zinc-blende SiGe (space group F-43m), Ni on Si's site, an ordered alloy, charge +1, spin 1/2, about C3v symmetry by hybrid DFT (HSE06) (remark: sensitive to the k-mesh) -> net spin on all the Ge atoms 0.21 electrons, net spin on all the Ni atoms 0.69 electrons, net spin on all the Si atoms 0.10 electrons